With r2SCAN, we obtain for hexagonal ScPdAl (P-62m, #189) a CIE L* of 81, a color coordinate a* of 1, a CIELAB b* of 6 and a chroma C* of 6. With r2SCAN, we obtain for hexagonal Y2CuAl3 (P63/mmc, #194) a CIE L* of 78, a color coordinate a* of -2, a CIELAB b* of 1 and a chroma C* of 2.